First-principles data

Compound & Space group & Functional & Remark & Result \\
\hline
Mg3BN3 & P4/mmm & r²SCAN with spin–orbit coupling & - & valence spin splitting 0.00 meV; valence spin splitting coefficient α 0.00 eV Å; conduction spin splitting 0.00 meV; conduction spin splitting coefficient α 0.00 eV Å \\
Pt$_{12}$TiSc$_3$ & P4/mmm & r2SCAN & - & shear modulus 103 GPa; Young's modulus 269 GPa; Poisson ratio 0.30; density 16.8 g/cm³; hydrostatic bulk modulus 228 GPa; universal anisotropy index 0.24 \\
Fr2KGdCl6 & Fm-3m & r²SCAN+rVV10 shifted to the HSE06 gap & - & refractive index at long wavelengths 1.62; electronic permittivity 2.63; refractive index at 589 nm 1.64; Abbe number 54; onset of direct absorption at 1 per μm 6.42 eV; calculated onset above band gap 0.07 eV \\
CuLaF$_6$ & R-3 & r²SCAN shifted to the HSE06 gap & - & onset of direct absorption at 1 per μm 4.28 eV; calculated onset above band gap 0.01 eV; onset of direct absorption at 10 per μm 4.35 eV; direct absorption at 589 nm 0.00 per μm; efficiency of an ideal solar cell 0.5 μm thick by direct absorption 0.0 % \\
In$_2$CsCl$_3$ & Pmc2$_1$ & r²SCAN+rVV10 & - & distance to the next valence band 0.23 eV \\
TaFeRuZn & F-43m & r2SCAN & - & electrons per atom (filled shells, Ta 5d) 4.1; band centre from the Fermi level (filled shells, Ta 5d) -2.79 eV; electrons per atom (filled shells, Fe 3d) 6.8; band centre from the Fermi level (filled shells, Fe 3d) -2.26 eV; electrons per atom (filled shells, Ru 4d) 7.5; band centre from the Fermi level (filled shells, Ru 4d) -2.67 eV \\
Y$_2$DyNa$_3$S$_6$ & C2/m & r2SCAN & 4f levels left out & energy above hull 0.0 meV/atom; density 3.68 g/cm³ \\
ScNaK$_2$As$_2$ & Ibam & r²SCAN+rVV10 shifted to the HSE06 gap & - & refractive index at 589 nm (along a) 2.63; refractive index at 589 nm (along b) 2.64; refractive index at 589 nm (along c) 3.04 \\
Al$_2$GaB$_{28}$ & P1 & r2SCAN & - & shear modulus 169 GPa; Young's modulus 389 GPa; Poisson ratio 0.15; density 2.90 g/cm³; hydrostatic bulk modulus 182 GPa; universal anisotropy index 0.48 \\
C$_3$H$_5$F$_5$N$_2$Ti & P-1 & r²SCAN+rVV10 & - & formation energy -1.5 eV/atom \\
Tb$_6$Cs$_2$N$_2$Te$_7$ & C2/m & r²SCAN+rVV10 shifted to the HSE06 gap & - & refractive index at long wavelengths 2.59; electronic permittivity 6.69; refractive index at 589 nm 2.83; birefringence at long wavelengths 0.157; birefringence at 589 nm 0.192; onset of direct absorption at 1 per μm 1.77 eV \\
Cs2CuHgCl6 & I4/mmm & r²SCAN+rVV10 & - & magnetic moment 0.0 μB/atom \\